Computed values

According to HSE12+SOC, Mg3Zr2Ru (P4/mmm) has a calculated band gap of 0.00 eV.
At the evGW0@PBEsol level, GaNbO4 (No. 82) shows a calculated band gap of 7.32 eV.
According to HSE06, InGa4P5 (R3m) has a calculated band gap of 2.01 eV.
According to optPBE-vdW, LaFe2Ga2 (No. 139) has a calculated band gap of 0.00 eV.
At the vdW-DF-cx level, Hf3ZrCN3 (No. 221) (+0.8% (110) biaxial strain) shows a calculated band gap of 0.00 eV.
At the rMS-RPBEl level, Ni2Si3 (No. 194) (in the Pt2Si3 lattice) shows a calculated band gap of 0.00 eV.
According to HISS, Nb3Ni (Pm-3n) has a calculated band gap of 0.00 eV.
According to HSE06, WMoGe2Si2 (Amm2) has a calculated band gap of 0.00 eV.
According to HSE12+SOC, HfIrCu (Cmcm) (+1.6% biaxial strain in the (010) plane) has a calculated band gap of 0.00 eV.
According to HSE06, Ca2RuZnO6 (No. 87) (remark: doubtful) has a calculated band gap of 0.82 eV.
According to PBEsol, GdGaO3 (No. 161) has a calculated band gap of 3.18 eV.
At the HSE06 level, MoAu2Ag (No. 123) shows a calculated band gap of 0.00 eV.
At the DD-PBE0 level, GaAlS2Se (Cm) (-1.2% uniaxial strain along [010]) shows a calculated band gap of 3.11 eV.
According to HSE06, KLuO2 (No. 194) (in the KYO2 lattice) has a calculated band gap of 5.04 eV.
At the HSE12s level, In5AlP4As2 (No. 156) (in the In5AlP4Sb2 lattice) shows a calculated band gap of 0.65 eV.
According to r2SCAN0, Cd3Zn3SeTe5 (P3m1) has a calculated band gap of 2.11 eV.
At the r2SCAN level, NaInSTe (No. 9) (in the NaGaSTe lattice) shows a calculated band gap of 2.28 eV.
At the PBEsol level, ZnTiIrGa (No. 216) shows a calculated band gap of 0.32 eV.
According to HSE06, In3Al4P6As (No. 160) has a calculated band gap of 1.88 eV.
According to sX-LDA, LiCa2AgBr6 (No. 146) has a calculated band gap of 4.42 eV.
At the r2SCAN+D3(BJ)-ATM level, Sc5In3N8 (Immm) shows a calculated band gap of 1.04 eV.
At the WC level, Sn3Pb3Si2 (No. 156) (-0.5% (0001) biaxial strain) shows a calculated band gap of 0.00 eV.
At the HSE06 level, BeZnGe2N4 (No. 82) shows a calculated band gap of 3.86 eV.
At the HISS level, CaMgAu2Sn (No. 119) shows a calculated band gap of 0.00 eV.